Simulation summary

formula & space group & functional & remark & total energy with respect to the F$\bar{4}$3m-ordered phase [meV/atom] \\
\hline
tetragonal NaPrRuH$_{6}$ & P4/nmm & HSE06 & doubtful: it includes the strain energy of another functional's geometry & 33.47 \\
tetragonal ordered Sn$_{0.5}$Si$_{0.5}$O$_{2}$ & P4$_{1}$22 & r2SCAN & - & 31.18 \\
tetragonal MgScRhPt & P4$_{2}$/mmc & r2SCAN & doubtful & -13.64 \\
cubic HfCoPdIn & P$\bar{4}$3m & LDA & doubtful: it includes the strain energy of another functional's geometry & -37.04 \\
AgSnBi & P4/nmm & PBEsol & doubtful & -5.543 \\
tetragonal NaCaIrH$_{6}$ & P4$_{2}$/mmc & r2SCAN & - & 6.565 \\
CaLaLiIn & P-43m & HSE06 & doubtful: it includes the strain energy of another functional's geometry & 35.20 \\
tetragonal VCoGe & P4/nmm & LAK & doubtful: it includes the strain energy of another functional's geometry & 387.3 \\
tetragonal HfPdAgAl & P4$_{2}$/mmc & HSE06 & doubtful: it includes the strain energy of another functional's geometry & 11.56 \\
MgZrIrCo & P42/mmc & RPA@r²SCAN & - & 31.62 \\
ZrNH & P4/nmm & HSE06 & doubtful: it includes the strain energy of another functional's geometry & 179.5 \\
LiTiPtGa & P42/mmc & LDA (VWN) & doubtful: it includes the strain energy of another functional's geometry & 199.4 \\
cubic MgScCuZn & P$\bar{4}$3m & SCAN+rVV10 & doubtful: it includes the strain energy of another functional's geometry & 53.44 \\
tetragonal ZrRuCoGa & P$\bar{4}$2m & r2SCAN & doubtful: it includes the strain energy of another functional's geometry & -8.054 \\
tetragonal TiFeCoSi & P4$_{2}$/mmc & r2SCAN & doubtful: it includes the strain energy of another functional's geometry & 166.5 \\
tetragonal TaNbWMo & P4/nmm & HSE12s & doubtful: it includes the strain energy of another functional's geometry & -4.718 \\
tetragonal LiNbIrAl & P4$_{2}$/mmc & HSE06 & doubtful: it includes the strain energy of another functional's geometry & 169.9 \\
NiAuCuIn & P4222 & LDA (VWN) & doubtful: it includes the strain energy of another functional's geometry & -1.037 \\
tetragonal ZrAuIn & P$\bar{4}$2m & SCAN & doubtful: it includes the strain energy of another functional's geometry & 266.7 \\
LiMgPdSn & P-42m & rev-vdW-DF2 & doubtful: it includes the strain energy of another functional's geometry & 37.19 \\
RuFeCoGa & P4/nmm & HSE06 & doubtful: it includes the strain energy of another functional's geometry & -9.046 \\
cubic CaHF & P$\bar{4}$3m & PET-OMat-S (machine-learned potential) & - & -12.40 \\
tetragonal LiZrCoPb & P4$_{2}$/mmc & PET-OMat-S (machine-learned potential) & - & 181.4 \\
tetragonal NaBaCdSb & P4/nmm & r²SCAN+SOC & doubtful: it includes the strain energy of another functional's geometry & 141.1 \\
tetragonal LiNbCoAl & P4/nmm & LAK & doubtful: it includes the strain energy of another functional's geometry & 261.1 \\
tetragonal LiZrNiIn & P4$_{2}$22 & HSE06 & doubtful: it includes the strain energy of another functional's geometry & 266.1 \\
ZrRuFeSn & P-43m & r2SCAN & - & -6.098 \\
BaSrCaFeO6 & P4/nmm & r²SCAN+rVV10 & doubtful: it includes the strain energy of another functional's geometry & -6.542 \\
MgHfPtZn & P4/nmm & r2SCAN & doubtful & 38.04 \\
tetragonal TaIrGe & P4/nmm & HISS & doubtful: it includes the strain energy of another functional's geometry & 402.9 \\
cubic TaRuCoGa & P$\bar{4}$3m & HSE06 & doubtful: it includes the strain energy of another functional's geometry & -37.51 \\
cubic ZrIrAs & P$\bar{4}$3m & optB88-vdW & doubtful: it includes the strain energy of another functional's geometry & 358.8 \\